DFT results

- Mo2Ta5 [I4/mmm], (0 0 1) facet, d_slab = 11.4 Å: HSE computed electronic band gap 0.0 eV
- SrAgAuSnS4 [C2]: GGA-PBEsol (remark: doubtful: two programs disagree under PBEsol) computed electronic band gap 0.2 eV
- Cs2Rh2NiS4, (110) film, about 8 Å thick (on the ordered crystal's own axes), with O for the outermost S: HSE computed electronic band gap 0.0 eV
- TaCu2Zn3 [P4/mmm], (110) surface, 8.0 Å film: HSE computed electronic band gap 0.0 eV
- InGa3Al2P6 [C2], (100) surface, 17.6 Å film: BEEF-vdW computed electronic band gap 1.3 eV
- Br2Cl2GaOTa [P1]: M05 computed electronic band gap 3.4 eV
- Al5AsNP3 [Imm2], (1 0 0) facet, d_slab = 3.8 Å: HSE computed electronic band gap 2.0 eV
- 1T-vanadium(II) bromide, two-dimensional structure, 1 layer thick: HISS (remark: not the ground state) computed electronic band gap 5.2 eV